Task: estimate the r²SCAN result for an In atom (with a share of the trapped electrons; neighbours O at 2.06, 2.24, 2.24 and 2.38 Å; nearest metal In at 3.19 Å; 3.72 Å from the defect) at interstitial H (charge -1; as a hydroxyl; nearest metals In at 2.6 Å, In at 2.7 Å, In at 2.7 Å, In at 2.8 Å and In at 2.9 Å) in amorphous In$_{2}$O$_{3}$ (remark: a learned potential made the glass; it may ionize in a larger cell; metals trap two of the electrons, and in HSE06 such forms are almost never as stable as charge +1; includes a lasting rearrangement of the glass).
Answer: defect-induced increase in the s-electron population of the atom's sphere 0.15

Task: estimate the r²SCAN result for an In atom (with a share of the trapped electrons; neighbours O at 2.20, 2.20, 2.25 and 2.30 Å; nearest metal Zn at 2.60 Å; 1.84 Å from the defect) at an O vacancy (charge 0; the missing O was bonded to 1 In and 2 Zn; nearest metals Zn at 1.7 Å, In at 1.8 Å, Zn at 2.4 Å, In at 3.5 Å and In at 3.5 Å) in amorphous oxide of In and Zn in the atomic ratio 2:1 (remark: a learned potential made the glass; includes a lasting rearrangement of the glass).
Answer: defect-induced increase in the s-electron population of the atom's sphere 0.14

Q: What does r²SCAN give for an In atom (with a share of the trapped electrons; neighbours O at 2.15, 2.17 and 2.22 Å; nearest metal In at 2.98 Å; 1.74 Å from the defect) at an O vacancy holding one H (charge -1; as H on metal; the missing O was bonded to 4 In; nearest metals In at 1.7 Å, In at 1.9 Å, In at 2.6 Å, In at 2.6 Å and In at 4.0 Å) in amorphous mixed oxide of indium, gallium and zinc in the atomic proportions 10:1:1 (remark: a learned potential made the glass; it may ionize in a larger cell; metals trap two of the electrons, and in HSE06 such forms are almost never as stable as charge +1)?
A: The defect-induced increase in the s-electron population of the atom's sphere is 0.13.

Task: estimate the r²SCAN result for an In atom (with a share of the trapped electrons; neighbours O at 2.14, 2.15, 2.18 and 2.32 Å; nearest metal Ga at 2.68 Å; 4.67 Å from the defect) at an O vacancy holding one H (charge -1; as H on metal; the missing O was bonded to 3 Ga; nearest metals Ga at 2.0 Å, Ga at 2.0 Å, Ga at 2.6 Å, In at 3.2 Å and Ga at 3.3 Å) in amorphous oxide of In and Ga in the atomic ratio 1:2 (remark: a learned potential made the glass; metals trap two of the electrons, and in HSE06 such forms are almost never as stable as charge +1).
Answer: defect-induced increase in the s-electron population of the atom's sphere 0.13